[r2SCAN] Ni2Co3O8 in No. 12, face: (1 0 0), rich: O: surface energy of the lowest termination of (100) at the O-rich limit = 0.94 J/m²
[r2SCAN] Ti3O4 in No. 139, face: (1 0 0), rich: O: surface energy of the lowest termination of (100) at the O-rich limit = 1.06 J/m²